Calculated properties

| Compound | System | Theory | Remark | Result |
|---|---|---|---|---|
| surface-bound B atom on the Al-terminated Al$_3$Ta(110) slab | lowest-energy site at a coverage of 1.4 B/nm² | BEEF-vdW on rescaled rev-vdW-DF2 geometries | the same calculation in rev-vdW-DF2 missed its lab check on pure metals | B adsorbate formation energy relative to BH$_3$(g) less 3/2 H$_2$(g) (negative means exothermic) 0.76 eV |
| one H2 molecule on free-standing monolayer h-BN with a single B vacancy | - | RPBE-D3(0) on r2SCAN+rVV10 geometries | r2SCAN+rVV10 missed its lab check on the few such cases measured; the molecule can also react with the sheet | physisorption energy (negative if bound) -0.086 eV |
| AlMe3 adsorbed on α-cristobalite SiO2(101) with 4.9 NH2 per nm² | molecular adsorption, coverage 0.61 nm⁻² | ωB97M-V//r2SCAN+rVV10 | not checked against measurements; the surface is metastable, as it has a lower form | adsorption energy with respect to half a free trimethylaluminium dimer -1.01 eV |
| AlMe2Cl adsorbed on Si(111), with one CH3 on each top Si atom | molecular adsorption, coverage 0.87 nm⁻² | HSE06-D3//r2SCAN+rVV10 | not checked against measurements | adsorption energy referenced to half a gas-phase [AlMe2Cl]2 molecule 0.19 eV |
| AlMe2Cl adsorbed on bare β-Mo2N(001) | molecular adsorption, coverage 0.69 nm⁻² | r2SCAN+rVV10 | this method missed its lab check; the surface is metastable, as it has a lower form | adsorption energy referenced to half a gas-phase [AlMe2Cl]2 molecule -2.05 eV |
| AlMe2Cl adsorbed on 4H-SiC(0001), with one H on each top Si atom | molecular adsorption, coverage 1.02 nm⁻² | ωB97M-V//r2SCAN+rVV10 | not checked against measurements | adsorption energy referenced to half a gas-phase [AlMe2Cl]2 molecule 0.23 eV |
| AlMe2Cl adsorbed on Si0.5Ge0.5(100), with OH on each dimer's Si and H on its Ge, on alternate sides of the row | molecular adsorption, coverage 0.82 nm⁻² | HSE06-D3//r2SCAN+rVV10 | not checked against measurements; one random arrangement of the alloy | adsorption energy referenced to half a gas-phase [AlMe2Cl]2 molecule -0.95 eV |
| AlMe2Cl adsorbed on fluorinated anatase TiO2(001), with 4.7 terminal F per nm² | coverage 0.78 per nm², intact | r2SCAN+rVV10 | not checked against measurements; the real surface's reconstruction is left out | adsorption energy referenced to half a gas-phase [AlMe2Cl]2 molecule -0.94 eV |
| N adatom on the mixed Al/Ir-terminated IrAl(110) surface | lowest-energy site at a coverage of 2.0 N/nm² | BEEF-vdW on rescaled rev-vdW-DF2 geometries | the same calculation in rev-vdW-DF2 missed its lab check on pure metals | N adsorbate formation energy relative to NH$_3$(g) less 3/2 H$_2$(g) (negative means exothermic) 1.22 eV |
| AlMe2Cl adsorbed on bare AlN(10-10) | coverage 1.08 per nm², intact | RPBE-D3//r2SCAN+rVV10 | not checked against measurements; at best metastable, as a reacted form is lower in r2SCAN+rVV10 | adsorption energy referenced to half a gas-phase [AlMe2Cl]2 molecule -2.52 eV |
| AlCl₃ adsorbed on an amorphous Si₂N₂O surface terminated with 1.7 NH₂, 3.4 OH and 3.4 NH groups per nm² | coverage 0.85 × 10¹⁴ cm⁻², molecular state | rev-vdW-DF2//r2SCAN+rVV10 | not checked against measurements; one small patch, and a learned potential made the glass; the surface is metastable, as it has a lower form; a bond of the surface opens | adsorption energy relative to ½ Al$_2$Cl$_6$ -1.50 eV |
| H-covered (0001) surface of GaN | reaction AlCH3(g) → AlCH3* (adsorption of a growth species), H coverage of 3/4 monolayer, surface supercell of 1.05 nm² | rev-vdW-DF2//r2SCAN+rVV10 | not checked against measurements | adsorption energy E$_{ad}$ (more negative means stronger binding) -2.63 eV |
| AlCl₃ on β-Si₃N₄(0001) (6.0 Si-H/nm², 6.0 NH/nm²) | coverage 0.67 × 10¹⁴ cm⁻², molecular state | r2SCAN+rVV10 | not checked against measurements | adsorption energy relative to ½ Al$_2$Cl$_6$ -0.87 eV |
| BH$_3$ adsorbate on the clean (111) surface of iridium | molecular adsorption, coverage 0.98 nm⁻² | vdW-DF2 | the same calculation in r2SCAN+rVV10 missed its lab check; at best metastable, as a reacted form is lower in r2SCAN+rVV10 | adsorption energy relative to ½ B$_2$H$_6$ -0.67 eV |
| AlCl₃ on the Ge(100)-(2×1):H surface, one H on every dimer atom | coverage 0.78 × 10¹⁴ cm⁻², molecular state | rev-vdW-DF2//r2SCAN+rVV10 | not checked against measurements | adsorption energy relative to ½ Al$_2$Cl$_6$ -0.16 eV |
| AlMe3 adsorbed on hydroxylated monoclinic HfO2(-111), with 2.3 terminal OH and 2.3 bridging OH per nm² | molecular adsorption, coverage 0.76 nm⁻² | RPBE-D3//r2SCAN+rVV10 | not checked against measurements | adsorption energy with respect to half a free trimethylaluminium dimer -1.07 eV |
| clean GaAs(001)-β2(2×4) | reaction InCH3(g) → InCH3* (adsorption of a growth species), in-plane supercell area 2.55 nm² | rev-vdW-DF2//r2SCAN+rVV10 | not checked against measurements | adsorption energy E$_{ad}$ (more negative means stronger binding) -1.62 eV |
| single Ne atom on free-standing single-layer 1H-MoS$_2$ with a monovacancy in the upper S plane | - | RPBE-D3(0) on r2SCAN+rVV10 geometries | r2SCAN+rVV10 missed its lab check on the few such cases measured | adsorption energy (in its physisorption well on the upper side, negative if bound) -0.053 eV |
| atomic S on the Si-terminated C54-TiSi2(111) surface | axes a < b < c, 1.5 S atoms/nm², most stable site | r2SCAN+rVV10 on rescaled rev-vdW-DF2 geometries | the same calculation in rev-vdW-DF2 missed its lab check on pure metals; the clean surface is partly reconstructed | binding energy of S on the surface with respect to gaseous H$_2$S − H$_2$ (negative when exothermic) -1.32 eV |
| N adatom on the mixed Al/Ni-terminated NiAl(110) surface | lowest-energy site at a coverage of 1.4 N/nm² | RPBE on rescaled rev-vdW-DF2 geometries | the same calculation in rev-vdW-DF2 missed its lab check on pure metals | N adsorbate formation energy relative to NH$_3$(g) less 3/2 H$_2$(g) (negative means exothermic) 0.96 eV |
| atomic nitrogen on Rh(100) | lowest-energy site at a coverage of 1.7 N/nm² | BEEF-vdW on rescaled rev-vdW-DF2 geometries | the same calculation in rev-vdW-DF2 missed its lab check on pure metals | N adsorbate formation energy relative to NH$_3$(g) less 3/2 H$_2$(g) (negative means exothermic) 0.58 eV |
| AlMe3 adsorbed on Co(0001), with a full layer of H in fcc hollows | molecular adsorption, coverage 1.19 nm⁻² | r2SCAN+rVV10 | not checked against measurements | adsorption energy with respect to half a free trimethylaluminium dimer -0.03 eV |
| one CO molecule on free-standing pristine graphene | - | r2SCAN+rVV10 | r2SCAN+rVV10 missed its lab check on the few such cases measured | physisorption energy (negative if bound) -0.130 eV |
| S adatom on the mixed Al/Sc-terminated Al$_3$Sc(111) surface | lowest-energy site at a coverage of 1.1 S/nm² | r2SCAN+rVV10 on rescaled rev-vdW-DF2 geometries | the same calculation in rev-vdW-DF2 missed its lab check on pure metals | binding energy of S on the surface with respect to gaseous H$_2$S − H$_2$ (negative when exothermic) -2.28 eV |
| AlMe2Cl adsorbed on hydroxylated α-Al2O3(0001), with 5.1 terminal OH and 5.1 bridging OH per nm² | coverage 0.73 per nm², intact | RPBE-D3//r2SCAN+rVV10 | not checked against measurements | adsorption energy referenced to half a gas-phase [AlMe2Cl]2 molecule -0.99 eV |
| surface-bound N atom on the Si-terminated NiSi$_2$(111) slab | lowest-energy site at a coverage of 2.0 N/nm² | RPBE on rescaled rev-vdW-DF2 geometries | the same calculation in rev-vdW-DF2 missed its lab check on pure metals | N adsorbate formation energy relative to NH$_3$(g) less 3/2 H$_2$(g) (negative means exothermic) 1.78 eV |
| AlMe3 adsorbed on bare Ru(0001) | coverage 0.99 per nm², intact | rev-vdW-DF2 | the same calculation in r2SCAN+rVV10 missed its lab check; at best metastable, as a reacted form is lower in r2SCAN+rVV10 | adsorption energy with respect to half a free trimethylaluminium dimer -1.44 eV |
| one Ne atom on free-standing graphene with a six-atom hole (one ring) whose 6 rim atoms are replaced by O | - | r2SCAN+rVV10 | r2SCAN+rVV10 missed its lab check on the few such cases measured | physisorption energy (negative if bound) -0.079 eV; diffusion barrier through the sheet, starting from the physisorption site 0.039 eV |
| AlMe3 adsorbed on hydroxylated hexagonal La2O3(0001), with 10.0 OH per nm² | coverage 0.83 per nm², intact | rev-vdW-DF2//r2SCAN+rVV10 | not checked against measurements; one of several forms of this termination; the surface is metastable, as it has a lower form; a bond of the surface opens | adsorption energy with respect to half a free trimethylaluminium dimer -1.46 eV |
| one HF molecule on free-standing pristine monolayer 1H-MoS2 | - | HSE06-D3(BJ) on r2SCAN+rVV10 geometries | r2SCAN+rVV10 missed its lab check on the few such cases measured | physisorption energy (negative if bound) -0.174 eV |
| AlMe3 adsorbed on bare Ti(0001) | molecular adsorption, coverage 0.84 nm⁻² | r2SCAN+rVV10 | this method missed its lab check; the slab's magnetism is unchecked; the slab's magnetism is probably much exaggerated; at best metastable, as a reacted form is lower in r2SCAN+rVV10 | adsorption energy with respect to half a free trimethylaluminium dimer -1.81 eV |
| one Xe atom on free-standing graphene with a ten-atom hole (two fused rings) whose 8 rim atoms each carry one H | - | RPBE-D3(0) on r2SCAN+rVV10 geometries | r2SCAN+rVV10 missed its lab check on the few such cases measured | physisorption energy (negative if bound) -0.176 eV |